Calculated properties

wurtzite ZnO with Na on 4.17% of the cation sites and Al on 4.17% of the cation sites, stress-free, one quasi-random Zn44Na2Al2O48 cell
functional: DFT-LDA
remark: not checked against measurements
a: 3.192 Å
cell length c: 5.154 Å

α-cristobalite SiO₂ (101) with silanol number α_OH = 4.9 nm⁻² (single silanols), surface O atom (bonded to H and Si, and to Ta of the adsorbate; donating an H bond to O; level with the adsorbate-free surface's top heavy atom) beside intact adsorbed TaF5, coverage 0.61 per nm²
functional: r2SCAN ΔSCF on r2SCAN+rVV10 geometries
remark: its lab check passed, but had no case like this
O 1s XPS binding energy referred to the vacuum level of the surface before adsorption and calibrated to a single measured peak: 539.77 eV
binding energy offset of the oxygen 1s photoemission peak from the substrate's own peak: 1.80 eV
O 1s CLS in the initial-state approximation, relative to the substrate peak: 1.56 eV
O 1s final-state shift vs. the substrate line: 0.24 eV

ring cleavage of surface-bound cyclo[C(CHC)CCCHCH] to give the open-chain species CCHCHC(C)CHC* on Rh(211)
functional: r2SCAN+rVV10//rev-vdW-DF2
remark: the same calculation in rev-vdW-DF2 missed its lab check; the slab's lower magnetic state isn't used
energy barrier for the surface reaction from the adsorbed initial state: 0.55 eV

TiN (Fm-3m), free-standing 0.83 nm diameter [100] nanowire, 24 atoms per repeat, as Ti12N12
functional: r²SCAN
fraction of bulk bonds broken in the ideal cut (bond cutoff 2.54 Å): 19 %
undercoordinated atom fraction (as cut, before relaxation): 83 %

aniline adsorbed on GaN(0001), with OH on three in four of the top Ga atoms and H2O on the rest, coverage 0.95 per nm², intact
functional: r2SCAN+rVV10
remark: the slab has an unscreened polarization field; the surface is metastable, as it has a lower form; at best metastable, as a reacted form is lower in r2SCAN+rVV10
surface distortion energy: 0.13 eV
ΔE_def of the adsorbate: 0.07 eV
interaction energy between the distorted adsorbate and distorted surface: -0.94 eV
dispersion component of the adsorption energy from the nonlocal correlation functional: -0.34 eV

bare amorphous InGaZnO₄ substrate, Cl atom (bonded to Zr, and to In of the surface) of intact adsorbed ZrCl4, coverage 0.86 per nm²
functional: r2SCAN+rVV10
remark: one small patch, and a learned potential made the glass
Cl-Zr bond distance: 2.62 Å
adsorbate–substrate bond distance d(Cl–In): 2.57 Å
vertical position with respect to the top non-H surface atom prior to adsorption: 0.5 Å

BCl₃ adsorption complex on clean Mo(110), coverage 0.89 per nm², intact
functional: r2SCAN+rVV10
remark: at best metastable, as a reacted form is lower in r2SCAN+rVV10
shortest bond from adsorbate B to surface Mo: 2.36 Å
shortest bond from adsorbate Cl to surface Mo: 2.55 Å
largest adsorption-induced change in B-Cl bond length: 0.153 Å

ZnSe (F-43m), slip by 1/2[1-10] on (111), in the shuffle set, under 2% tensile biaxial strain in the plane
functional: HSE06 on r2SCAN geometries
remark: not checked against measurements
γ_us (normal relaxation only): 873 mJ/m²

Sb_Al defect in the first atomic plane of the Al-terminated (001) facet of θ-CuAl₂
functional: rev-vdW-DF2
remark: this method missed its lab check on pure metals
reaction energy of Sb-for-Al substitution by SbH₃ gas, with 3/2 H₂(g) and solid Al as by-products: -1.76 eV
impurity segregation energy, E(this site) − E(same site type 4.7 Å deep): -1.21 eV

H_i near the interfaces of the HfO₂/SiO₂/Si(110) stack, 2.3 Å into the amorphous HfO2 from interface 3, the second interface of SiO2 with HfO2, bonded to 1 O at charge +1, bonded to 3 Hf at charge -1
functional: HSE
remark: one site in one model; this method missed its lab check
a_iso (1H, atom with the most spin, q = 0): 1306.1 MHz

gas-phase reaction Co(iPrCp)2 → Co(iPrCp) + iPrCp
functional: a collision-limit estimate on ωB97M(2)//PBE0-D3(BJ)
remark: not checked against measurements; far from the other functionals; a ground state's spin is unsure
log10 of an upper bound on the high-pressure rate constant in s⁻¹ at 200 °C: -30.1
log10 of an upper bound on the high-pressure rate constant in s⁻¹ at 300 °C: -21.0
log10 of an upper bound on the high-pressure rate constant in s⁻¹ at 400 °C: -14.6

amorphous Al2O3 with 7.2 OH per nm², Ge2H6 adsorbed, 1.11 nm² cell
functional: optB88-vdW//r2SCAN+rVV10
remark: not checked against measurements; includes a surface proton's move; one patch of a glass that a learned potential made; the slab has a lower form
energy of molecular adsorption, with negative values meaning bound: -0.69 eV